Computed values

Q: What does r2SCAN give for HfAgIn in Cmcm?
A: The optical reflectivity R at 450 nm is 56 %, the optical reflectivity R at 550 nm is 54 %, the optical reflectivity R at 633 nm is 53 % and the optical reflectivity R at 650 nm is 53 %.

Q: What does r²SCAN+rVV10 give for Sr2PdZn in R3m?
A: The optical reflectivity R at 450 nm is 49 %, the optical reflectivity R at 550 nm is 60 %, the optical reflectivity R at 633 nm is 66 % and the optical reflectivity R at 650 nm is 67 %.

Q: What does r2SCAN give for A15 HgZr3?
A: The optical reflectivity R at 450 nm is 63 %, the optical reflectivity R at 550 nm is 64 %, the optical reflectivity R at 633 nm is 70 % and the optical reflectivity R at 650 nm is 70 %.

Q: What does r²SCAN+rVV10 give for monoclinic Ag3BrCl3 in P21/m?
A: The optical reflectivity R at 450 nm is 7 %, the optical reflectivity R at 550 nm is 4 %, the optical reflectivity R at 633 nm is 27 % and the optical reflectivity R at 650 nm is 32 %.

Task: estimate the r2SCAN result for tetragonal BaIn2PtRh in P4/nmm.
Answer: optical reflectivity R at 450 nm 48 %, optical reflectivity R at 550 nm 60 %, optical reflectivity R at 633 nm 66 % and optical reflectivity R at 650 nm 65 %

Task: estimate the r2SCAN result for tetragonal La2Pd5Sn2 in P4/mmm.
Answer: optical reflectivity R at 450 nm 46 %, optical reflectivity R at 550 nm 48 %, optical reflectivity R at 633 nm 55 % and optical reflectivity R at 650 nm 55 %

Task: estimate the r2SCAN result for monoclinic LaOSb in C2/m.
Answer: optical reflectivity R at 450 nm 42 %, optical reflectivity R at 550 nm 36 %, optical reflectivity R at 633 nm 30 % and optical reflectivity R at 650 nm 33 %

Task: estimate the r2SCAN result for CaMg4Sn2 in P42/mnm.
Answer: optical reflectivity R at 450 nm 61 %, optical reflectivity R at 550 nm 61 %, optical reflectivity R at 633 nm 57 % and optical reflectivity R at 650 nm 57 %

Q: What does r2SCAN give for tetragonal GaPtRhTi in I-4m2?
A: The optical reflectivity R at 450 nm is 53 %, the optical reflectivity R at 550 nm is 54 %, the optical reflectivity R at 633 nm is 52 % and the optical reflectivity R at 650 nm is 51 %.

Q: What does r2SCAN give for orthorhombic Al3Ba in Pmma?
A: The optical reflectivity R at 450 nm is 63 %, the optical reflectivity R at 550 nm is 63 %, the optical reflectivity R at 633 nm is 60 % and the optical reflectivity R at 650 nm is 60 %.

Q: What does r2SCAN give for orthorhombic Ga3Ir2La3 in Cmcm?
A: The optical reflectivity R at 450 nm is 52 %, the optical reflectivity R at 550 nm is 52 %, the optical reflectivity R at 633 nm is 53 % and the optical reflectivity R at 650 nm is 53 %.

Q: What does r2SCAN give for CuAu2GeSe4 in I-4?
A: The optical reflectivity R at 450 nm is 30 %, the optical reflectivity R at 550 nm is 22 %, the optical reflectivity R at 633 nm is 26 % and the optical reflectivity R at 650 nm is 28 %.

Task: estimate the r2SCAN result for rhombohedral Ni3SiTa2 in R-3m.
Answer: optical reflectivity R at 450 nm 52 %, optical reflectivity R at 550 nm 52 %, optical reflectivity R at 633 nm 55 % and optical reflectivity R at 650 nm 57 %

Q: What does r2SCAN give for monoclinic Ni5Si4Sr2 in C2/m?
A: The optical reflectivity R at 450 nm is 41 %, the optical reflectivity R at 550 nm is 49 %, the optical reflectivity R at 633 nm is 52 % and the optical reflectivity R at 650 nm is 53 %.

Task: estimate the r²SCAN+rVV10 result for rhombohedral GaSe8Zr4 in R-3m.
Answer: optical reflectivity R at 450 nm 34 %, optical reflectivity R at 550 nm 45 %, optical reflectivity R at 633 nm 37 % and optical reflectivity R at 650 nm 36 %

Q: What does r2SCAN give for BaAg4Ge2 in Cmmm?
A: The optical reflectivity R at 450 nm is 48 %, the optical reflectivity R at 550 nm is 52 %, the optical reflectivity R at 633 nm is 53 % and the optical reflectivity R at 650 nm is 53 %.

Task: estimate the r2SCAN result for tetragonal LaPd2Sn2 in I4/mmm.
Answer: optical reflectivity R at 450 nm 32 %, optical reflectivity R at 550 nm 42 %, optical reflectivity R at 633 nm 49 % and optical reflectivity R at 650 nm 49 %

Task: estimate the r2SCAN result for tetragonal Cr2Ni9Sb in P4/mmm.
Answer: optical reflectivity R at 450 nm 59 %, optical reflectivity R at 550 nm 64 %, optical reflectivity R at 633 nm 65 % and optical reflectivity R at 650 nm 66 %

Task: estimate the r2SCAN result for orthorhombic C3OsSc3 in Cmcm.
Answer: optical reflectivity R at 450 nm 39 %, optical reflectivity R at 550 nm 36 %, optical reflectivity R at 633 nm 36 % and optical reflectivity R at 650 nm 36 %

Q: What does r2SCAN give for Ba4SrZn5 in P4/mmm?
A: The optical reflectivity R at 450 nm is 66 %, the optical reflectivity R at 550 nm is 59 %, the optical reflectivity R at 633 nm is 55 % and the optical reflectivity R at 650 nm is 54 %.

Q: What does r²SCAN+rVV10 give for rhombohedral BrClOPa in R3m?
A: The optical reflectivity R at 450 nm is 15 %, the optical reflectivity R at 550 nm is 12 %, the optical reflectivity R at 633 nm is 9 % and the optical reflectivity R at 650 nm is 8 %.

Task: estimate the r2SCAN result for monoclinic C2La2S in C2/c.
Answer: optical reflectivity R at 450 nm 10 %, optical reflectivity R at 550 nm 39 %, optical reflectivity R at 633 nm 51 % and optical reflectivity R at 650 nm 53 %

Q: What does r2SCAN give for Hf3Fe2Zn3 in P-62m?
A: The optical reflectivity R at 450 nm is 54 %, the optical reflectivity R at 550 nm is 54 %, the optical reflectivity R at 633 nm is 59 % and the optical reflectivity R at 650 nm is 60 %.

Task: estimate the r2SCAN result for BaCuSn2 in Cmcm.
Answer: optical reflectivity R at 450 nm 56 %, optical reflectivity R at 550 nm 51 %, optical reflectivity R at 633 nm 50 % and optical reflectivity R at 650 nm 50 %